When wolframite InTaO4 is calculated with PBEsol's harmonic phonons, the band-gap ZPR (fixed lattice) is -426 meV and the fixed-cell bandgap shift ΔE_g at room temperature is -531 meV.